1. amorphous GeSe2 network, reaction Ge-Se + HBr → Ge-Br + H-Se of one molecule with one Ge-Se bond, at one 2.36 Å bond picked as typical, with the attacked Ge bonded to 4 Se, and the leaving Se to 2 Ge at an angle of 102° to the bond, in the product: r²SCAN+rVV10 (remark: a learned potential made the glass) Bader charge of the attacked Ge 1.08 e, Bader charge of the leaving Se -0.18 e, Bader charge of the molecule's Br -0.44 e, Bader charge of the transferred H -0.02 e